HSE06 on r2SCAN+rVV10 geometries predicts that an unsupported (110) nanosheet comprising 6 cationic layers of t-HfO2 (P42/nmc) (indexed on a 3.6 × 3.6 × 5.2 Å cell, with 3 H2O taken up on each face per 26 Å² cell) (remark: the same calculation in r2SCAN+rVV10 missed its lab check) has a surface energy (mean of both faces, relative to the crystal and free H2O at 0 K) of -0.40 J/m2.

HSE06 on r2SCAN+rVV10 geometries predicts that a free-standing (111) slab of cubic (Fm-3m) ZrO2 with 2 cation layers (bare, held to its symmetry) (remark: not checked against measurements; keeps its phase only while its symmetry is held) has a surface energy (mean of both faces) of 0.94 J/m2, an energy relative to the bulk monoclinic (P21/c) phase of 824.9 meV per cation and a magnitude of the difference between its faces' vacuum levels of 0.00 eV.

HSE06 on r2SCAN+rVV10 geometries predicts that a free-standing (010) film of 6 cation layers cut from non-polar orthorhombic (Pbcn) Hf0.5Zr0.5O2 (indexed on a 4.9 × 5.7 × 5.2 Å cell, Hf and Zr in alternate planes, bare) (remark: not checked against measurements) has a surface energy (mean of both faces) of 1.32 J/m2, an energy relative to the bulk monoclinic (P21/c) phase of 439.3 meV per cation, an energy of the crystal that it was cut from relative to the bulk monoclinic (P21/c) phase of 84.1 meV per cation and a magnitude of the difference between its faces' vacuum levels of 0.31 eV.